MgPd2As (space group Fm-3m, No. 225) was studied in DFT-LDA, where its wavenumber of the lowest-lying optical phonon at the Brillouin zone centre (negative if imaginary) equals 96.66 cm^-1.